Compound; Space group; Case; Functional; Remark; Ionization potential [eV]; lab value
Ge2Bi3SbTe8; No. 6; isolated sheet, 2 ML; rev-vdW-DF2; doubtful; 4.98; -
beta-manganese pyrovanadate; -; (1 1 0) slab, film thickness 15.3 Å; PBE; -; 5.43; Mn2V2O7 (phase not stated): ionisation energy 5.5 eV (film, UPS)
GeSb2Te4 (GST124); -; isolated sheet; PBEsol; doubtful; 5.04; -
ordered Mg0.8Zn0.2O; No. 71; (0 1 0) slab, film thickness 8.4 Å; r2SCAN; -; 5.09; -
wurtzite gallium arsenide; -; (11-20) slab, film thickness 10.0 Å; HSE06; -; 5.51; GaAs (F-43m): ionisation energy 5.5 eV (photoemission threshold)
anti-CdCl2-type cesium oxide; -; (11-20) slab, film thickness 18.6 Å; PBEsol; -; 2.23; -
rock-salt LiCl; Fm-3m; (110) surface, 9.1 Å film; HSE06@PBE; -; 7.68; -
Zn2BeS3; No. 156; (11-20) slab, film thickness 5.5 Å; PBEsol; -; 6.20; -
SnSi2Ge3; No. 156; (11-20) slab, 8.1 Å film with H-terminated surfaces; PBEsol; -; 4.53; -
Ge3Si; P3m1; (11-20) surface, 11.9 Å film, hydrogen-capped; PBE; -; 4.40; -
BiTaO4; I41/amd; (110) surface, 5.3 Å film; PBEsol; -; 7.49; -
MgTa2O6 (magnesium tantalate); No. 136; (0 0 1) slab, film thickness 18.4 Å; HSE06@PBE; -; 8.77; -
HfSnMoS6; -; sheet; revPBE; -; 5.63; -
AlSb (aluminum antimonide); -; (1 1 0) slab, film thickness 8.7 Å; revPBE+D3; -; 4.81; ionisation energy 5.15 eV (single crystal, (110) face, photoelectric threshold)
IrSbS; No. 31; (1 1 0) slab, film thickness 12.1 Å; PBE0@PBE; -; 5.68; -
Al3Ga2As4Sb; No. 160; (11-20) slab, film thickness 8.3 Å; PBE+D3(BJ); -; 4.96; -
ordered AlP0.75As0.25; No. 160; (11-20) slab, film thickness 7.9 Å; PBE; -; 5.63; -
PbSi5C6; No. 157; (10-10) slab, film thickness 9.6 Å; HSE06@PBE; -; 6.36; -
GeSc2Te4; No. 119; (1 0 0) slab, film thickness 8.9 Å; LDA; -; 5.05; -
HfO2 (hafnium oxide); -; (100)-oriented film, ≈10 Å thick, O → Se substitution at the outermost O sites; PBE; -; 5.61; -
Y2O3 (yttrium oxide); No. 167; (0001) slab, film thickness 10.1 Å; PBEsol; -; 3.46; -
BeCdSSe; R3m; (11-20) surface, 7.7 Å film; PBE; -; 6.03; -
ordered AlAs0.5P0.5; No. 156; (11-20) slab, film thickness 5.9 Å; PBE; -; 5.69; -
fluorite-type strontium chloride; -; (1 1 1) slab, film thickness 12.0 Å; PBE; -; 7.31; -
SnPbSe2; No. 166; (11-20) slab, film thickness 4.3 Å; HSEsol; -; 5.08; -
MgSiN2 (magnesium silicon nitride); No. 160; (11-20) slab, film thickness 9.3 Å; PBE+D3(BJ); -; 4.76; -
AlGa2As3; No. 44; (0 1 0) slab, film thickness 12.1 Å; r2SCAN; -; 5.37; -
Gd2O3 (gadolinium oxide); -; (0001)-oriented film, ca. 12 Å thick; r2SCAN+D3(BJ)-ATM; -; 6.10; -
cubic Ag2O; Pn-3m; (111) surface, 8.1 Å film; PBEsol; -; 5.13; -
Bi6Sb2Se7S5; -; isolated sheet; PBE; doubtful; 5.85; -
zinc-blende SiGe; F-43m; (110) surface, 6.0 Å film, hydrogen-capped; SCAN; -; 4.96; -
Ga2InPAs2; No. 156; (11-20) slab, film thickness 10.3 Å; PBE; -; 4.99; -